Calculations on GaBiO3 [Pcca, No. 54] with HSE06 yield a calculated VBM–CBM gap of 3.1 eV. With r²SCAN+rVV10, we obtain for monolayer PtS2 on NiSi2(111) an ideal work of separation (unrelaxed) of 0.662 J m⁻², a monolayer–substrate separation of 2.35 Å, a contact work function of 4.48 eV and a change in E_vac after adding the 2D layer of 0.653 eV. Calculations on Yb(111) with a Hf2S(0001) overlayer with r²SCAN+rVV10 yield a work of interfacial separation of 3.18 J m⁻² and a shortest distance across the interface of 2.60 Å. With r²SCAN+rVV10, we obtain for Im-3m W(110) on P-3m1 PdTe2(0001) a work of interfacial separation of 2.45 J m⁻², a shortest distance across the interface of 2.67 Å and a work function difference (W minus PdTe2) of 0.0864 eV. Calculations on BaSnO3(100) deposited on tetragonal GeO2(100) with r²SCAN+rVV10 with HSE06 band edges yield a valence band offset ΔEv (positive if lower in GeO2) of 0.406 eV and a conduction band offset ΔEc (positive if lower in GeO2) of -0.759 eV. Calculations on β-Al1.5Ga0.5O3/β-Al0.5Ga1.5O3, strained to β-Al1.5Ga0.5O3 (−201) with a dielectric-dependent hybrid+SOC yield a conduction band offset ΔEc (positive if lower in β-Al1.5Ga0.5O3) of -0.958 eV, a calculated energy gap of β-Al1.5Ga0.5O3 of 7.04 eV and a calculated energy gap of β-Al0.5Ga1.5O3 of 5.75 eV. Calculations on Ag2O3(110) deposited on CdCN2(01-12), lattice match 2 with r²SCAN+rVV10 with HSE06 band edges yield a valence band offset ΔEv (positive if lower in CdCN2) of -0.240 eV and a conduction band offset ΔEc (positive if lower in CdCN2) of -2.14 eV. Calculations on Ge(111) with a Tl2O(0001) overlayer with r²SCAN+rVV10 yield a work of interfacial separation of 0.777 J m⁻², a shortest distance across the interface of 2.75 Å and an interface dipole of -0.838 eV. Calculations on AlGaAs2(100) [zincblende (110)] with a bcc W(110) overlayer, lattice match 2 with r²SCAN+rVV10 yield a shortest distance across the interface of 2.52 Å and an interface dipole of 0.514 eV. Calculations on PtAs2(110) deposited on cubic CdS(110), lattice match 2 with r²SCAN+rVV10 with HSE06 band edges yield a conduction band offset ΔEc (positive if lower in CdS) of 0.110 eV. Calculations on ZnGa2Se4(001) with a MnPt(001) overlayer, lattice match 2 with r²SCAN+rVV10 yield a shortest distance across the interface of 2.42 Å. With r²SCAN+rVV10, we obtain for Fm-3m Al(100) on Pm-3m VIr3(100), fit 2 a work of interfacial separation of 5.64 J m⁻², a shortest distance across the interface of 2.47 Å and a work function difference (Al minus VIr3) of -0.799 eV. With r²SCAN+rVV10, we obtain for P4/mmm NbIr(101) on I4/mmm Bi2O2Te(112) (remark: this method failed a lab check: work of separation) a work of interfacial separation of 2.14 J m⁻². With r²SCAN+rVV10, we obtain for tetragonal ZrO2(101) with a MgB2(10-10) overlayer (remark: this method failed a lab check: work of separation) a work of interfacial separation of 2.12 J m⁻². Calculations on Ni(100)/single-layer MoSSe (S side down) with r²SCAN+rVV10 yield an ideal work of separation (unrelaxed) of 1.94 J m⁻², a monolayer–substrate separation of 1.92 Å, a contact work function of 5.05 eV and a change in E_vac after adding the 2D layer of -0.754 eV. Calculations on ScSe(100) with a Pd(100) overlayer with r²SCAN+rVV10 yield a work of interfacial separation of 3.09 J m⁻², a shortest distance across the interface of 2.71 Å and a work function difference (Pd minus ScSe) of 2.20 eV. Calculations on C2/m Ni3Sn4(100) on I-42d AgGaS2(110) with r²SCAN+rVV10 (remark: this method failed a lab check: work of separation) yield a work of interfacial separation of 1.71 J m⁻². With r2SCAN, we obtain for Sc5HfN5 [C2/m] a calculated VBM–CBM gap of 0.0 eV. Calculations on MgB9N(0001) with a Ta2O5(100) overlayer with r²SCAN+rVV10 yield a work of interfacial separation of 1.57 J m⁻², a shortest distance across the interface of 1.42 Å and an interface dipole of 1.00 eV. With r²SCAN+rVV10 with HSE06 band edges, we obtain for P6222 NbSi2(10-11) on I41/a SrZnF4(112) (remark: this method failed a lab check: a barrier's change between two metals on one substrate) an Ec − EF at the interface of 1.87 eV and an EF − Ev at the interface of 5.78 eV. Calculations on Fm-3m Au(111) on P63/mmc Li3As(0001) with r²SCAN+rVV10 yield a shortest distance across the interface of 2.49 Å and an interface dipole of 2.59 eV. Calculations on Pnma Mg2SiO4(100) on P42/mnm SnO2(101) with r²SCAN+rVV10 yield a work of interfacial separation of 1.95 J m⁻², a shortest distance across the interface of 1.97 Å and an interface dipole of -2.79 eV. Calculations on TiN(100) with a CoPt(001) overlayer with r²SCAN+rVV10 yield a work of interfacial separation of 2.91 J m⁻², a shortest distance across the interface of 1.91 Å and a work function difference (CoPt minus TiN) of 1.69 eV. With r²SCAN with HSE06 band edges, we obtain for a Sb3Pt electrode on a-HfO2 (remark: a learned potential made the glass; doubtful) an EF − Ev at the interface of 3.07 eV.